DFT results

PBEsol+SOC run on AlCo4GeIn2 in #47 (remark: doubtful: it includes the strain energy of another functional's geometry) finished: E_mix (ref. Co4Al3Ge and Co4In3Ge, both Pmmm) = 80.07 meV per atom
MACE-MPA-0 (machine-learned potential) run on Gd2BiO2 in I4/mmm finished: volume per atom = 21 Å^3/atom